Relaxed structures from a DFT study of Rh(CH2CHCH2)3 adsorbed on Rh(111) precovered with 12.7 H per nm²

They can include metastable forms and reference structures, such as a clean host or a free molecule. Learned potentials proposed many of the starting structures, and made any amorphous part.

A slab (C9H35Rh101), relaxed in rev-vdW-DF2 with the first 50 atoms held:
145
Lattice="13.4753 0 0 -6.7377 11.67 0 0 0 27.5" pbc="T T F"
Rh 0 1.556 6
Rh 2.695 1.556 6
Rh 5.39 1.556 6
Rh 8.085 1.556 6
Rh 10.78 1.556 6
Rh -1.347 3.89 6
Rh 1.348 3.89 6
Rh 4.043 3.89 6
Rh 6.738 3.89 6
Rh 9.433 3.89 6
Rh -2.695 6.224 6
Rh 0 6.224 6
Rh 2.695 6.224 6
Rh 5.39 6.224 6
Rh 8.085 6.224 6
Rh -4.043 8.558 6
Rh -1.347 8.558 6
Rh 1.348 8.558 6
Rh 4.043 8.558 6
Rh 6.738 8.558 6
Rh -5.39 10.892 6
Rh -2.695 10.892 6
Rh 0 10.892 6
Rh 2.695 10.892 6
Rh 5.39 10.892 6
Rh 1.348 0.778 8.2
Rh 4.043 0.778 8.2
Rh 6.738 0.778 8.2
Rh 9.433 0.778 8.2
Rh 12.128 0.778 8.2
Rh 0 3.112 8.2
Rh 2.695 3.112 8.2
Rh 5.39 3.112 8.2
Rh 8.085 3.112 8.2
Rh 10.78 3.112 8.2
Rh -1.347 5.446 8.2
Rh 1.348 5.446 8.2
Rh 4.043 5.446 8.2
Rh 6.738 5.446 8.2
Rh 9.433 5.446 8.2
Rh -2.695 7.78 8.2
Rh 0 7.78 8.2
Rh 2.695 7.78 8.2
Rh 5.39 7.78 8.2
Rh 8.085 7.78 8.2
Rh -4.043 10.114 8.2
Rh -1.347 10.114 8.2
Rh 1.348 10.114 8.2
Rh 4.043 10.114 8.2
Rh 6.738 10.114 8.2
Rh -0.004 0.021 10.411
Rh 5.393 0.002 10.364
Rh 8.083 0.003 10.366
Rh 10.781 0 10.369
Rh -1.341 2.334 10.369
Rh 1.337 2.34 10.379
Rh 4.037 2.333 10.361
Rh 6.738 2.334 10.372
Rh 9.434 2.334 10.37
Rh -2.696 4.668 10.365
Rh 0.006 4.667 10.37
Rh 2.689 4.665 10.374
Rh 5.391 4.668 10.363
Rh 8.081 4.667 10.364
Rh -1.35 7.004 10.365
Rh 1.348 7.002 10.366
Rh 4.047 7.001 10.358
Rh 6.737 6.995 10.371
Rh 9.431 6.999 10.363
Rh -2.697 9.338 10.362
Rh -0.001 9.339 10.367
Rh 2.696 9.338 10.364
Rh 5.399 9.342 10.377
Rh 8.075 9.339 10.377
Rh -4.05 11.668 10.375
Rh 10.801 1.547 12.548
Rh 2.671 1.569 12.522
Rh -1.341 3.888 12.533
Rh 5.365 1.568 12.601
Rh 8.08 1.56 12.6
Rh 4.019 3.881 12.557
Rh 6.728 3.893 12.602
Rh 9.419 3.896 12.6
Rh -2.701 6.225 12.601
Rh -0.011 6.224 12.577
Rh 2.695 6.222 12.579
Rh 5.38 6.223 12.594
Rh 8.079 6.222 12.591
Rh -4.05 8.559 12.563
Rh -1.354 8.567 12.596
Rh 1.339 8.568 12.593
Rh 4.038 8.559 12.561
Rh 6.728 8.595 12.644
Rh -5.46 10.897 12.62
Rh -2.711 10.907 12.585
Rh -0.008 10.899 12.595
Rh 2.699 10.908 12.589
Rh 5.442 10.9 12.624
Rh -0.003 1.577 12.736
Rh 1.356 3.857 12.669
H 10.739 3.12 13.512
H 1.35 5.498 13.518
H 2.667 7.773 13.546
H 8.046 7.761 13.539
H -4.032 10.168 13.485
H 4.022 10.162 13.5
H 4.013 0.78 13.561
H 6.723 0.79 13.571
H 9.452 0.77 13.565
H 5.358 3.112 13.573
H 8.076 3.117 13.582
H -1.337 5.442 13.558
H 4.013 5.442 13.566
H 6.728 5.458 13.578
H 9.43 5.453 13.584
H -2.69 7.775 13.561
H -0.006 7.789 13.567
H 5.412 7.757 13.553
H -1.369 10.121 13.571
H 1.351 10.12 13.571
C -0.543 1.855 14.804
C 0.851 2.088 14.772
C 1.399 3.434 14.755
H 1.525 1.253 14.983
H -1.201 2.709 14.988
H -4.157 8.751 15.042
Rh 6.739 9.899 15.037
H 12.553 0.892 15.129
H 2.439 3.522 15.089
H 4.019 8.648 15.131
H 0.746 4.195 15.201
H 4.218 11.096 15.509
H -4.055 11.162 15.45
C 4.763 9.025 15.834
C -4.814 9.184 15.802
H 7.528 7.356 15.993
C -4.777 10.573 16.02
C 4.851 10.405 16.074
C 7.624 8.388 16.343
H 5.108 8.306 16.576
C 5.909 10.884 16.876
H 12.799 0.286 17.002
H -5.104 11.009 16.962
H 7.247 8.572 17.351
H 6.274 10.272 17.703
